Computed values

* ordered Hf0.25Zr0.75O2 (P-4m2, No. 115), neutral Zr vacancy (site 1 of 2), 48-atom simulation cell, with respect to the elemental phases: DFT (LDA) (remark: doubtful: it includes the strain energy of another functional's geometry) ΔE_f 17.61 eV
* ordered Ta0.4Nb0.6N (P-6m2, No. 187), neutral Nb-on-Ta antisite, 40-atom simulation cell, with respect to the elemental phases: DFT (PBE) ΔE_f -0.01 eV
* sinoite (disilicon dinitride oxide), neutral N vacancy, 30-atom simulation cell, with respect to the elemental phases: LAK (remark: doubtful: it includes the strain energy of another functional's geometry) ΔE_f 6.06 eV
* VCsBr3 (P63/mmc, No. 194), neutral vanadium vacancy, 30-atom simulation cell, with respect to the elemental phases: DFT (PBEsol) (remark: not the ground state) ΔE_f -0.91 eV
* aluminium tantalate (AlTaO4) (C2/m, No. 12), neutral Ta-on-Al antisite, 36-atom simulation cell, with respect to the elemental phases: DFT (LDA) (remark: doubtful: it includes the strain energy of another functional's geometry) ΔE_f 2.80 eV
* Al2Ta3Ti3C4 (P3m1, No. 156), neutral Al vacancy (next to 6 Al and 6 Ti), 48-atom simulation cell, with respect to the elemental phases: DFT (r2SCAN) ΔE_f 3.22 eV
* Pb2SSe (R-3m), neutral Se-on-S antisite, 28-atom cell, from the pure elements: DFT (LDA) ΔE_f 0.22 eV
* In2Au4Rb (I4/mcm, No. 140), neutral In vacancy, 28-atom simulation cell, with respect to the elemental phases: DFT (r2SCAN) ΔE_f 1.52 eV
* MgAgAs-type PbAuY, neutral Au-on-Y antisite, 24-atom simulation cell, with respect to the elemental phases: DFT (PBEsol) ΔE_f 3.58 eV
* Ga4Ti5 (P63/mcm, No. 193), neutral Ga vacancy (8-fold site), supercell of 36 atoms, under gallium-rich conditions: PET-MAD-S 1.6 (machine-learned potential) ΔE_f 1.13 eV
* AlGa3In2P6 (P1, No. 1), neutral In vacancy (site 2 of 2), 24-atom simulation cell, with respect to the elemental phases: DFT (PBE) (remark: doubtful) ΔE_f 3.80 eV
* ordered In0.5Ga0.5S0.5Se0.5 (P-6m2, No. 187), neutral S vacancy, 32-atom simulation cell, with respect to the elemental phases: SevenNet-l3i5+D3(BJ) (machine-learned potential) ΔE_f 2.13 eV